Simulation summary

compound; space group; functional; DOS at the Fermi level [per eV per atom]
Ca2AgAu3Zn4; P-4m2; r²SCAN; 0.39
VCrMnIr; F-43m; r²SCAN; 0.60
Ta2NbSe4; C2/m; r²SCAN; 0.38
Sr2CaSnO; P4/mmm; r2SCAN+rVV10; 0.007
Sr10Fe10O29; Pmmm; r2SCAN+U; 0.10
Sr4AgAuN; Cmcm; r²SCAN; 0.44
SmAuAl; Pnma; r²SCAN; 0.58
SrLa5Ag6; Cmmm; r²SCAN; 0.76